Task: estimate the HSE06 on r2SCAN geometries result for AlN (space group P63mc) doped with 3.0×10²¹ cm⁻³ Sn (6.25% of the Al sublattice) (neutral dopants arranged periodically, fixed undoped r2SCAN cell, without spin-orbit interaction) (remark: not checked against measurements).
Answer: mean energy of the majority-spin Sn p level in the conduction band (above the valence band edge) 6.05 eV, bottom of the majority-spin Sn p level in the conduction band (above the valence band edge) 5.66 eV, top of the majority-spin Sn p level in the conduction band (above the valence band edge) 6.26 eV, filling of the majority-spin Sn p level in the conduction band 0.0 % and share on Sn of the majority-spin Sn p level in the conduction band 32 %